First-principles data

BaSrTi<sub>2</sub>O<sub>6</sub> (BST 50/50) (space group #225) by GGA-PBE (remark: doubtful: it includes the strain energy of another functional's geometry) -> energy of mixing from SrTiO3 and BaTiO3 in the I4/mcm structure 6.517 meV/atom